Formula	Space group	Functional	DOS within ~0.2 eV of E$_F$ [states/eV per atom]
CdB$_4$Sn	Pmmm	DFT (LDA)	0.284